Task: estimate the r²SCAN+rVV10 result for Mo-substitutional Ag in freestanding ML 2H-MoTe2 (remark: such values missed their lab check).
Answer: charge-state transition level (-/2-) referenced to the VBM 1.49 eV, charge-state transition level (-/2-) under the CBM -0.32 eV and vacuum-referenced (-1/-2) charge transition level -3.59 eV

Q: What does r²SCAN give for an O atom (bonded to 1 In and 3 Zn; 2.57 Å from the defect) at two interstitial H from a split H2 (charge 0; as one H on metal and a hydroxyl; the metals nearest to either H are Zn at 1.7 Å, Zn at 1.8 Å, Zn at 2.2 Å, In at 2.6 Å and In at 2.8 Å) in amorphous mixed oxide of indium, gallium and zinc in the atomic proportions 2:1:3 (remark: not checked against measurements; a learned potential made the glass; with the core hole its sign may differ)?
A: The initial-state O 1s core-level binding energy shift relative to the O average in the defect-free film is 0.20 eV and the O 1s binding energy shift without final-state effects, relative to the same atom in the absence of the defect is 0.10 eV.

Q: What does LAK + Landauer transport give for Zn-decorated Σ5 (310)[001] symmetric tilt GB in face-centred cubic Rh (replacing Rh, 1.09 solute atoms per nm²) (remark: the same calculation in r2SCAN missed its lab check on pure metals' clean boundaries; may not be converged)?
A: The segregation-induced change in GB specific resistance is 0.030 fΩ m², the resistance-area product is 0.532 fΩ m², the 1 − T̄ (T̄ = mean electron transmission probability) is 55.9 % and the G/A (Landauer) is 1.050 ×10¹⁵ S/m².

Q: What does HSE06 on r²SCAN geometries give for an excess Ni atom in non-crystalline Hf2Si2O5N2 (charge state +1, averaged over cells) (remark: not checked against measurements; a learned potential made the glass)?
A: The energy barrier to migrate 10 Å from the most stable site is 1.88 eV.

Task: estimate the rev-vdW-DF2 result for CH3 adsorbed on Si-terminated tetragonal MoSi2(112) precovered with 16.9 F per nm² (1.24 nm² cell) (remark: the surface itself rearranges; the layer rearranges into a higher form than its reference, and a lower one may exist; the layer has a lower arrangement that the search missed; may include a further rebuilding of the surface).
Answer: net Bader charge of the adsorbate -0.52 e, work-function difference between the surface with and without the adsorbate -0.24 eV and top harmonic vibrational frequency of the adsorbed species 3077 cm^-1

Task: estimate the r²SCAN+rVV10//rev-vdW-DF2 result for SiHCl2(ads) → SiHCl(ads) + Cl(ads) on C54-TiSi2(131) (Si/Ti termination, a < b < c) (remark: the same calculation in rev-vdW-DF2 missed its lab check; no saddle, as the path falls straight to the products; the top lies below the separated reactants or products).
Answer: ΔE_max of the proposed path vs. adsorbed reactant -0.23 eV

Task: estimate the detailed balance with unit sticking on r²SCAN+rVV10//rev-vdW-DF2 result for ZrBr3 adsorbed on the ZrAl3(110) surface, D0₂₃ structure, Al-terminated (remark: the same calculation in rev-vdW-DF2 missed its lab check on binding energies).
Answer: log₁₀ of the desorption rate coefficient in s⁻¹ at 200 °C -13.8, log₁₀ of the desorption rate coefficient in s⁻¹ at 300 °C -8.4 and log₁₀ of the desorption rate coefficient in s⁻¹ at 400 °C -4.6

Task: estimate the r²SCAN result for an O atom (bonded to 3 In; 3.59 Å from the defect) at interstitial H (charge -1; as a hydroxyl; nearest metals In at 2.4 Å, In at 2.7 Å, In at 2.8 Å, In at 2.8 Å and Zn at 3.2 Å) in amorphous ternary oxide containing indium and zinc in a mole ratio of 5 to 1 (remark: such values missed their lab check; a learned potential made the glass; it may ionize in a larger cell; metals trap two of the electrons, and in HSE06 such forms are almost never as stable as charge +1; includes a lasting rearrangement of the glass).
Answer: electric quadrupole coupling constant C_Q of the O-17 nucleus 4.92 MHz and electric field gradient asymmetry parameter 0.30

Task: estimate the PBEsol on r²SCAN geometries result for an excess Co atom in non-crystalline HfAl2O5 (charge -1, Fermi level at the gap centre, ⟨lowest-energy site⟩ averaged over the simulation cells) (remark: not checked against measurements; a learned potential made the glass; the glass settled further in some cells; an electronic state is unsure).
Answer: solution energy relative to bulk Co 4.45 eV and solution energy (atomic Co reference) -1.37 eV

Task: estimate the r²SCAN result for an O atom (neighbours Ga at 1.84 Å (which has 4 O), Ga at 1.87 Å (4 O), In at 2.17 Å (5 O); 2.86 Å from the defect) at an O vacancy (charge +2; the missing O was bonded to 2 Ga and 1 Zn; nearest metals Zn at 2.2 Å, In at 2.5 Å, Ga at 2.7 Å, Ga at 3.0 Å and Zn at 3.2 Å) in amorphous mixed oxide of indium, gallium and zinc in the atomic proportions 2:3:1 (remark: such values missed their lab check; a learned potential made the glass).
Answer: electric quadrupole coupling constant C_Q of the O-17 nucleus 5.27 MHz and electric field gradient asymmetry parameter 0.41

Task: estimate the HSE result for oxygen interstitial near the heterointerface of an amorphous HfO2 film on amorphous InGaZn4O7 (1.0 Å from interface 2 in a-InGaZn4O7, bonded to 2 O for q = +2 and to 2 Hf + 1 Zn for q = -2) (remark: one site in one model; the defect moves or rebonds away from this site; this method missed its lab check).
Answer: +2/0 CTL referenced to the VBM of amorphous InGaZn4O7 1.05 eV, (+2/0) charge transition level below the CBM of amorphous InGaZn4O7 1.42 eV, +2/0 CTL referenced to the VBM of amorphous HfO2 1.07 eV and (+2/0) charge transition level below the CBM of amorphous HfO2 4.48 eV

Q: What does ωB97M-V/SMD//B3LYP-D4 give for HCl-mediated Zr–O bond scission in the ZrO2 model cluster Zr(OH)F2-OZr(OH)3 in water (microsolvated by 3 additional H2O, c(preassociated etchant) = 1 mol/L, entering ligand first adds to the metal center) (remark: this method missed its lab check; includes the metal's uptake of water; the metal may hold too few waters; forms with a further bridge, which can be much lower, were left out)?
A: The relative Gibbs energy of the pre-reactive complex (25 °C, separated reactants as zero) is -107.6 kJ mol⁻¹, the Gibbs free energy of the first transition state (Zr-Cl bond formation) relative to the separated reactants at 25 °C is -92.3 kJ mol⁻¹, the free energy at 25 °C of the intermediate with the bond unbroken and a new non-aqua ligand on the metal centre, relative to the isolated reactants is -134.3 kJ mol⁻¹, the ΔG‡(TS2) with respect to the separated reactants for Zr–O bond scission at 25 °C is -82.0 kJ mol⁻¹ and the G(product complex) − G(separated reactants) at 25 °C is -94.1 kJ mol⁻¹.

Task: estimate the PBEsol on HSE06 geometries result for a substitutional N impurity at the O site neighboring interstitial H in A-type lanthanum oxide (charge +1, spin 1/2, on the O site with 6 La at a mean 2.73 Å, about C1 symmetry, nucleus: La with 6 O at 2.31 to 2.79 Å and 1 N at 2.80 Å, 2.8 Å from the atom with the most spin) (remark: this charge is never the stable one; another electronic state than HSE06's; the isotropic part lacks core polarization).
Answer: ¹³⁹La isotropic hyperfine coupling constant -7.01 MHz and anisotropic HF constant b of ¹³⁹La (defined by A∥ = a + 2b) 8.75 MHz

Task: estimate the ωB97M-V/C-PCM//B3LYP-D4 result for the aqueous reaction of the H2PO4⁻ anion with Zn(OH)(H2O)2-OZn(OH)(H2O)2 (a model cluster for oxides of In, Ga, Zn or Sn, including IGZO and ITO) that breaks the Zn-O bond (3 additional explicit H₂O, etchant at 1 mol L⁻¹, path starting with binding of the new group at the metal center) (remark: this method missed its lab check; in ωB97M-V/SMD it lies below a neighboring minimum, so is no barrier from that side; includes the metal's uptake of water; the metal may hold too few waters; forms with a further bridge, which can be much lower, were left out).
Answer: Gibbs free energy of the second transition state (H transfer) relative to the separated reactants at 25 °C -33.0 kJ mol⁻¹

Task: estimate the r²SCAN result for an added Si atom in Ni2Al3 in P-3m1 (having taken the site of one Al, which it pushed off).
Answer: relaxation volume in a 180-site supercell 4.6 Å³, nearest defect atom–Ni distance 2.30 Å and Bader net charge of the silicon atom forming the defect 0.00 e

Task: estimate the ωB97M-V/SMD//B3LYP-D4 result for the rupture of the Si–Si bond in SiH2(OH)-SiH3 (a cluster representing silicon) by hydrolysis in aqueous medium with NH3 as promoter (associative pathway, 3 additional explicit waters, etchant concentration 1 mol/L) (remark: this method missed its lab check).
Answer: ΔE_elec of the reactant complex vs. separated reactants -40.4 kJ mol⁻¹, electronic energy of the first transition state (Si–O bond formation with hydrogen transfer) with respect to the isolated reactants -5.7 kJ mol⁻¹, electronic energy of the first intermediate (adduct) relative to the separated reactants -19.9 kJ mol⁻¹, ΔE‡_elec (separated reactants → TS2, Si–Si bond rupture) -7.7 kJ mol⁻¹, electronic energy of the second intermediate (bond cleaved, new group on the central atom) relative to the separated reactants -34.8 kJ mol⁻¹ and ΔEel of the H-transfer transition state TS3 vs. separated reactants -25.0 kJ mol⁻¹

Task: estimate the harmonic transition-state theory on rev-vdW-DF2 result for the reaction chd* → cyclo[CH2CHCHCHCHCH]* + H* on Ir(111) precovered with 2.5 Me-amd per nm² (1.61 nm² cell, Me-amd: N,N'-dimethylacetamidinate, chd: 1,3-cyclohexadiene) (remark: this method missed its lab check on clean surfaces' barriers; may be too fast, as any rise to the separated fragments isn't counted).
Answer: log10 of the rate constant of the forward reaction in s⁻¹ at 200 °C 6.3, log10 of the rate constant of the forward reaction in s⁻¹ at 300 °C 7.5 and log10 of the rate constant of the forward reaction in s⁻¹ at 400 °C 8.3

Q: What does r²SCAN+rVV10 give for α-In2Se3-prototype monolayer GaInSe2Te (top to bottom Se-In-Te-Ga-Se) (uniform switching at fixed lattice from fourfold-below, sixfold-above, s = path length summed over all atoms, polar form having its fourfold metal below) (remark: not checked against measurements; rough, as the gap is nearly or fully closed; the gap closes away from the polar form, so it's sensitive to the k-mesh)?
A: The relative energy ΔE at path coordinate s = 0.34 Å is 3.0 meV per 5-atom cell, the relative energy ΔE at path coordinate s = 0.68 Å is 12.5 meV per 5-atom cell, the relative energy ΔE at path coordinate s = 1.02 Å is 30.8 meV per 5-atom cell, the relative energy ΔE at path coordinate s = 1.36 Å is 57.2 meV per 5-atom cell, the relative energy ΔE at path coordinate s = 1.69 Å is 86.4 meV per 5-atom cell and the relative energy ΔE at path coordinate s = 2.04 Å is 114.7 meV per 5-atom cell.

Q: What does rev-vdW-DF2 give for a bilayer of PtSSe (S-Pt-Se from the bottom) sliding from AbC AbC to AbC BcA stacking (site order: bottom to top, uppercase = anion) (remark: not checked against measurements; sensitive to the choice of valence shells)?
A: The interlayer binding energy (AbC AbC stacking) is 23.59 meV/Å^2, the interlayer slip barrier from AbC AbC stacking is 59.95 meV per unit cell, the area-normalised sliding barrier from the AbC AbC stacking is 5.259 meV/Å^2, the sliding barrier starting from the AbC BcA stacking configuration is 7.78 meV per unit cell and the maximum lateral shear stress between the layers, starting from AbC AbC stacking is 1211 MPa.

Task: estimate the r²SCAN+rVV10 on rev-vdW-DF2 geometries result for an ordered monolayer of the thiol C12H26S (R-SH → RS* + ½ H2, R = dodecyl) on pristine (110) face of NiAl (remark: this kind of calculation missed its lab check).
Answer: coverage Γ with the lowest energy per adsorbed molecule (3.46 or 4.33) 3.46 molecules/nm²

Q: What does r²SCAN give for a substitutional Ge impurity at the Nb site in hexagonal niobium diboride (NbB2) in P6/mmm?
A: The net Bader charge of germanium is 0.76 e, the atomic magnetic moment of germanium is 0 μ_B, the defect relaxation volume is 3.0 Å³, the minimum Ge-B distance is 2.44 Å and the minimum Ge-Nb distance is 3.11 Å.

Q: What does r²SCAN give for a substitutional Br impurity at the O site in orthorhombic perovskite lead zirconate in Pbam (on the 4f site coordinated by 2 Zr at 2.05 Å on average)?
A: The bromine Bader net charge at a total defect charge of +1 is -0.67 e and the bromine Bader net charge at a total defect charge of -1 is -0.67 e.

Task: estimate the r²SCAN+rVV10 result for the band of the bend of OH bonded to Si (one mode per cell) at the reacting site before the step O-H* + (O)2HfCl2* → (O)3HfCl* + HCl (earlier: HfCl4 binds at O-H and loses Cl as HCl, then the grafted group loses Cl as HCl to another O-H) on amorphous SiO2 with 4.1 OH/nm² (simulation cell of 1.5 nm²) (remark: one small patch, and a learned potential made the glass).
Answer: portion of the band attributable to the stated motion 77 %

Task: estimate the PBEsol on HSE06 geometries result for a substitutional Mg impurity at the Al site neighboring a substitutional Y impurity at the Al site in α-alumina in R-3c (charge +1, spin 1, about C1 symmetry, nucleus: Al with 6 O at 1.83 to 2.01 Å, 1.88 Å from the atom with the most spin).
Answer: ²⁷Al quadrupolar coupling constant -2.64 MHz and Voronoi spin population of the atom -0.005 electrons

Q: What does r²SCAN+rVV10 + transition-state theory with a kT/h prefactor give for a threefold-coordinated Si atom with one dangling bond and three Si neighbours, near the interface between HfO2 and Si(001) (0.7 Å into the Si from interface 2, the lower (001) face of Si against HfO2, total charge 0, reaction: among the atoms of Si-H + HCl, a step that breaks Si-H, O-H and Hf-Cl and forms Si-Cl, Hf-Cl, Hf-H and H-H) (remark: one path at one site in one model; a more direct path may be much lower; not checked against measurements)?
A: The base-10 logarithm of the zero-point-corrected forward rate in s⁻¹ at 125 °C is -4.1, the base-10 logarithm of the zero-point-corrected forward rate in s⁻¹ at 400 °C is 3.1, the zero-point-corrected log10 of the reverse reaction rate in s⁻¹ at 125 °C is -6.4 and the zero-point-corrected log10 of the reverse reaction rate in s⁻¹ at 400 °C is 1.7.

Task: estimate the transition-state theory with Eckart tunneling on ωB97M-V//ωB97X-D3(BJ) result for the ligand redistribution TaF5(g) + GeH4(g) → TaHF4(g) + GeH3F(g) (remark: not checked against measurements).
Answer: base-10 logarithm of the limiting high-pressure rate constant k∞ in cm³ molecule⁻¹ s⁻¹ at 100 °C -26.1, base-10 logarithm of the limiting high-pressure rate constant k∞ in cm³ molecule⁻¹ s⁻¹ at 200 °C -23.3, base-10 logarithm of the limiting high-pressure rate constant k∞ in cm³ molecule⁻¹ s⁻¹ at 300 °C -21.4 and base-10 logarithm of the limiting high-pressure rate constant k∞ in cm³ molecule⁻¹ s⁻¹ at 400 °C -20.1

Task: estimate the LAK on r²SCAN geometries result for a Zn atom (bonded to 4 O; 3.24 Å from the defect) at an O vacancy holding one H (charge -1; as H on metal; the missing O was bonded to 1 In, 1 Ga and 1 Zn; nearest metals Ga at 1.6 Å, Zn at 1.7 Å, In at 2.5 Å, Zn at 3.2 Å and Ga at 3.2 Å) in amorphous mixed oxide of indium, gallium and zinc in the atomic proportions 1:2:1 (remark: such values missed their lab check; a learned potential made the glass; metals trap two of the electrons, and in HSE06 such forms are almost never as stable as charge +1).
Answer: ⁶⁷Zn C_Q 27.1 MHz

Q: What does RPBE on rescaled r²SCAN geometries give for the B-N pair (interstitial B and interstitial N) in Ru in P63/mmc (96-site supercell, 4.30 Å apart, sharing no host neighbours, B beside 6 Ru, N beside 6 Ru) (remark: not checked against measurements; may not be converged with the cell's size; may not be converged with the k-mesh)?
A: The binding energy Eb (positive values indicate an attractive interaction) is 0.039 eV.

Task: estimate the optB88-vdW on rev-vdW-DF2 geometries result for an ordered monolayer of the thiol C10H5F17S (R-SH → RS* + ½ H2, R = 1H,1H,2H,2H-perfluorodecyl) on pristine Nb(110) (coverage 3.72 molecules nm⁻², 2 per surface cell) (remark: not checked against measurements; noisy by about 0.05 eV).
Answer: work function of the surface without the monolayer 4.70 eV

Task: estimate the G0W0@ωB97X-D3(BJ)//ωB97X-D3(BJ) result for gaseous Co(allyl)(CO) (name: (allyl)(carbonyl)cobalt) (remark: not checked against measurements).
Answer: BE of occupied level 7 (levels counted from the highest, degeneracies grouped) 9.9 eV, BE of occupied level 8 (levels counted from the highest, degeneracies grouped) 10.3 eV, BE of occupied level 9 (levels counted from the highest, degeneracies grouped) 11.5 eV, BE of occupied level 10 (levels counted from the highest, degeneracies grouped) 11.6 eV, BE of occupied level 11 (levels counted from the highest, degeneracies grouped) 13.1 eV and BE of occupied level 12 (levels counted from the highest, degeneracies grouped) 13.1 eV

Q: What does r²SCAN+rVV10 give for a free-standing (100) film of 8 cation layers cut from tetragonal (P42/nmc) HfO2 (indexed on a 3.6 × 3.6 × 5.2 Å cell, 2×1 cell, bare) (remark: not checked against measurements; it may have no barrier to the lower form; only metastable)?
A: The average metal–oxygen bond distance for O bonded to 2 cations on the side with the lower vacuum level is 2.05 Å, the Bader charge averaged over O sites bound to 2 cations on the face of lower vacuum level is -1.26 e, the average metal–oxygen bond distance for O bonded to 3 cations on the side with the lower vacuum level is 2.15 Å and the Bader charge averaged over O sites bound to 3 cations on the face of lower vacuum level is -1.31 e.

Task: estimate the PBE0-D3(BJ) on r²SCAN+rVV10 geometries result for the reaction Si-CH3 + CH3OH → Si-OCH3 + CH4 of one molecule with one Si-CH3 bond in methylated silica glass (SiCOH) with equal numbers of methyl groups and Si atoms (simulation cell Si22C22O33H66) (attack at the Si of one SiO2C2 unit, 1.86 Å bond taken as typical, leaving C attached to 3 H and 1 Si at 110°, 111° and 112° to this bond) (remark: barely checked against measurements; the glass is a bond-switching model; probably about 0.2 eV too low, to judge by coupled cluster on molecules).
Answer: energy of the transition state with respect to the separated reactants (free molecule and glass) 2.09 eV and activation barrier ΔE‡ referenced to the molecule's most stable precursor state at the bond 2.28 eV